DFT results

We ran HSE06 on cinnabar-type HgSe and found that its calculated smallest direct band-gap energy E<sub>g</sub>,dir is 1.49 eV. Experiment gives HgSe (F-43m) a band gap of 0.0 eV (zero-gap material). When SnCu<sub>2</sub>SiSe<sub>4</sub> (P3<sub>1</sub>21) is calculated with r2SCANh, the electronic part of the relative permittivity (ε<sub>el</sub>) is 8.36, the lowest Γ-point optical vibrational wavenumber is 29 cm⁻¹ and the highest zone-centre phonon wavenumber with the longitudinal-optical (LO) correction is 433 cm⁻¹.